DFT results

We ran r²SCAN on HSE06 geometries on a Ga substitutional on In paired with a N substitutional on O in bixbyite diindium trioxide (charge 0, spin 1/2, on the In site with 6 O at a mean 2.19 Å, about C1 symmetry, nucleus: In with 5 O at 2.10 to 2.22 Å and 1 N at 2.49 Å, 2.49 Å from the atom with the most spin) and found that its indium-115 quadrupole coupling constant eQV_zz/h is -121 MHz and its site spin magnetisation (Voronoi-cell integration) is 0.011 electrons.